rev-vdW-DF2 predicts that adsorbed O atom on CO-precovered Rh(111), CO precoverage 5.7 × 10¹⁴ cm⁻² (periodic surface cell of 1.57 square nanometres) has a q_Bader(ads) of -0.71 e, an adsorption-induced work function change of 0.02 eV and a highest harmonic vibrational frequency of the adsorbate of 484 cm⁻¹.
PBE0-D3(BJ) gives the gas-phase reaction Nb(NMe2)5 + H2O → Nb(NMe2)4(OH) + HNMe2 (remark: not checked against measurements) a reaction enthalpy at 298 K of -43.4 kJ/mol and an entropy change of the reaction at 298 K and 1 bar of 49 J/(mol K).
rev-vdW-DF2 gives a single As-for-Al substitution in the terminating Al plane of Al3Ti(110) (remark: this method missed its lab check on pure metals) a substitution energy E_sub with AsH3 gas minus 3/2 H2 as the As reservoir and solid Al as the Al reservoir of -1.73 eV and a ΔE_seg (this site minus the equivalent site at 5.4 Å depth) of -0.65 eV.
scalar-relativistic r2SCAN gives the isolated neutral Kr–Hg diatomic system (lowest potential curve found, separated-atom asymptote set to zero) (remark: not checked against measurements) an interaction energy at a separation of 2.4 Å of 1.710 eV, an interaction energy at a separation of 2.6 Å of 0.906 eV, an interaction energy at a separation of 2.8 Å of 0.466 eV, an interaction energy at a separation of 3 Å of 0.226 eV, an interaction energy at a separation of 3.25 Å of 0.078 eV and an interaction energy at a separation of 3.5 Å of 0.016 eV.
harmonic transition-state theory on RPBE//rev-vdW-DF2 predicts that cyclo[CH2CH2CHCHCH]* → CpH* + H* on Mo(110) has a decadic logarithm of the forward rate coefficient in s⁻¹ at 200 °C of 10.8, a decadic logarithm of the forward rate coefficient in s⁻¹ at 300 °C of 11.1, a decadic logarithm of the forward rate coefficient in s⁻¹ at 400 °C of 11.4 and a lg(k_rev/s⁻¹) at 300 °C, site-normalised, unit coverages of 6.6.
RPBE//rev-vdW-DF2 predicts that the conversion of SiN(CH3)2* + H* to HN(CH3)2* + Si* over δ-Ni2Si(100) with Ni termination (b the shortest axis, c the longest) (remark: not checked against measurements; the surface itself rearranges) has an energy of reaction with all species adsorbed separately of -0.31 eV.
CCSD(T)//ωB97X-D3(BJ) predicts that the gas-phase dissociation Si(iPr)Cl2 → SiCl2 + iPr (remark: not checked against measurements) has a BDE at 0 K of 1.76 eV.
B2GP-PLYP-D3(BJ)//ωB97X-D3(BJ) predicts that the gas-phase dissociative ionization e⁻ + SnMe3(NHMe) → SnMe3⁺ + NHMe + 2 e⁻ (remark: not checked against measurements) has a thermochemical reaction threshold ΔE(0 K) of 9.26 eV.
r2SCAN on r2SCAN+rVV10 geometries gives the reaction Si-O + HBr → Si-Br + H-O of one molecule with one Si-O bond in porous organosilicate glass (SiCOH) with two methyl groups to three Si (modelled as Si27C18O45H54) (at one 1.63 Å bond picked for a low product, with the attacked Si bonded to 3 O and 1 C, and the leaving O to 2 Si at an angle of 151° to the bond) (remark: the same calculation in r2SCAN+rVV10 missed its lab check on reaction energies; the glass is a bond-switching model) a ΔE_rxn (vs. free molecule + empty glass, negative = favourable) of -0.01 eV.
HSE06-D3(BJ)//r2SCAN+rVV10 gives the reaction GeH4(g) → GeH3* + H* (dissociative adsorption; GeH3 goes to the Ge atom and H to the Si atom) at the two atoms of one dimer (bare Si and bare Ge) on clean Si(001)-2x1 (2.36 nm² simulation cell) (remark: not checked against measurements) an adsorption energy before reaction, E(adsorbed) − E(separated) of -0.65 eV and an overall reaction energy, from the separated reactants to the product of -2.15 eV.
PBEsol ΔSCF on r2SCAN+rVV10 geometries gives an O atom (bonded to Mo) of intact adsorbed MoO2Cl2 on p(2×2) asymmetric-dimer reconstruction of clean Ge(100) (at a coverage of 0.78/nm²) (remark: its lab check passed, but had no case like this; less sure, as electrons probably drifted into a level that the hole pulls down) an EB(O 1s) (adsorbate-free surface E_vac = 0, calibrated to one experimental line) of 535.75 eV.
r2SCAN on PBEsol geometries gives randomly placed C atoms on Si sites in TiSi2 [Fddd] (6.2 per 100 lattice sites, or 9% of the Si sites) a DOS at EF of 0.35 states/(eV atom).
binary-encounter-Bethe (BEB) theory on Hartree-Fock orbitals with an ωB97M-V threshold gives gaseous GaCl2(OPh) (name: dichloro(phenoxo)gallium) (remark: not checked against measurements) a total electron ionization (EI) cross-section maximum of 21.5 Å² and a position of the maximum in the electron ionisation cross-section of 78 eV.
DFT (LDA) gives vacancy-compensated Mg-doped HfO2 in the antipolar Pbca structure, 3.12% Mg on cation sites, 1.56% V_O on O sites (epitaxial constraint: polar phase (001), biaxial strain -2%, orientation of lowest energy for this phase, 1 SQS, Hf31MgO63) (remark: not checked against measurements) an energy difference from the polar Pca2_1 film, E − E_film(Pca2_1) of -47.6 meV per formula unit.
DFT-PBEsol gives an Y-for-Al substitution in CsCl-type NiAl (remark: not checked against measurements) a principal value of the isotropic elastic dipole tensor, P (positive = expansive) of 15.0 eV.
transition-state theory on ωB97M-V//r2SCAN+rVV10 gives benzenethiol adsorbed on amorphous HfO2 film surface with an areal OH density of 6.7/nm² (1.19 nm² periodic slab model) (remark: not checked against measurements; one patch of a glass that a learned potential made) an Ea(molecular desorption, 250 °C) in the Arrhenius rate law of 0.98 eV, a base-10 logarithm of the rate constant for desorption of the intact molecule in s⁻¹ at 150 °C of 5.9, a base-10 logarithm of the rate constant for desorption of the intact molecule in s⁻¹ at 250 °C of 8.1, a base-10 logarithm of the rate constant for desorption of the intact molecule in s⁻¹ at 350 °C of 9.6 and a base-10 logarithm of the rate constant for desorption of the intact molecule in s⁻¹ at 450 °C of 10.7.
DFT (r2SCAN) predicts that amorphous SiOCN with 11% H and one added Cu atom (charge state q = 0, arithmetic mean over cells) (remark: the glass is a bond-switching model) has an atoms-in-molecules charge of Cu at the migration TS of 0.23 e, a total magnetisation at the diffusion saddle point of 1 μ_B, a shortest interatomic distance to Cu at the migration transition state of 1.99 Å and a transition-state strain energy of the glass matrix for migration of 0.79 eV.
HSE06 at r2SCAN's lattice predicts that a pair made of a N interstitial and a native C interstitial in 4H-SiC [No. 186] (4H polytype, charge -1, C1 symmetry, local vibrational mode: the 3rd highest of 7) has a harmonic vibrational frequency of 1104 cm⁻¹.
r2SCAN + T-matrix and Boltzmann transport gives a Cr-for-Be substitution in bromellite (BeO) (300 K, defect conc. 1E20/cm3, q = -1, 5 unpaired e⁻, relaxation-time approx., excl. free-carrier scattering) (remark: this method missed its lab check on dopants that give free carriers; the defect's scattering is probably a little low; leaves out scattering by the defect's spin or reorientation) a phonon frequency f_50 at 50% of the accumulated κph of 9.4 THz and a phonon mean free path (MFP) at which cumulative κ reaches 50% of the total of 41 nm.
DFT (r2SCAN) predicts that a free-standing 0.55 nm diameter [110] nanowire of Al3Sc [No. 221] (8 atoms per unit cell, composition Al6Sc2, competing magnetic state with local moments up to 0.06 μ_B summing to 0.12 μ_B) (remark: not checked against measurements; another spin state competes) has a ballistic Landauer conductance normalised to wire cross-sectional area (axial current, 300 K) of 1.10 ×10¹⁵ S/m².
HSE06-D3(BJ)//r2SCAN+rVV10 gives the ligand transfer F* + Zn(C2H5)2 → C2H5* + ZnF(C2H5), which hands C2H5 to a top Zn atom (originally bonded to 4 F and 1 O) on fluorinated wurtzite ZnO(10-10), with 11.9 F per nm² (1.34 nm² cell) (remark: r2SCAN+rVV10 missed its lab check on barriers; its electronic state is in doubt; other bonds change too; the saddle may be that of another motion; the surface is metastable, as it has a lower form) a reaction barrier with respect to the adsorbed reactant of 0.19 eV and a highest overall barrier between any state and a later state, with the desorption step counted of 0.90 eV.
r2SCAN+rVV10 gives HfCl4 adsorbed on a full inhibitor layer of ethanol (bound by EtOH → C2H5O* + ½ H2; 4.7 per nm²), less one molecule per cell, on bare Cu(111) (1.48 nm² cell) (remark: includes a rearrangement of the surface; the inhibitors move aside, over an unknown barrier) a closest Cl···Cu contact, Cl of the molecule to Cu of the surface of 2.37 Å, a closest Hf···Cu contact, Hf of the molecule to Cu of the surface of 2.85 Å, a smallest separation between an Hf atom of the molecule and an O atom of an inhibitor of 1.89 Å, a precursor Hf height above the top non-hydrogen atom of the undisturbed layer of -0.5 Å and a net Bader charge of the adsorbed molecule of -0.17 e.
BEEF-vdW on rescaled rev-vdW-DF2 geometries gives boron ingress at the θ-CuAl2(001) surface with Al termination (1.4 B atoms/nm², from the lowest-energy site within 2.15 Å below the surface to the lowest-energy site at a depth of 2.15–4.3 Å) (remark: not checked against measurements) an effective barrier for the overall process, ZPE not included of 0.34 eV.
PBEsol at r2SCAN's lattice predicts that F on O's site next to a vacancy of Si in α-quartz SiO2 [P3221] (charge +1, C1 symmetry) (remark: further local modes may be missing) has a F–Si bond length at the defect (72-site supercell, single k-point) of 1.579 Å and an oxygen–oxygen bond distance in the defect centre (cell of 72 sites, Brillouin zone sampled at one point) of 1.453 Å.